DFT results

r2SCAN run on W3Ru5 (P-6m2) finished: mean atomic volume = 14.4 Å^3/atom
SOGGA11 run on ScAlF6 (Fm-3m) finished: mean atomic volume = 15.0 Å^3/atom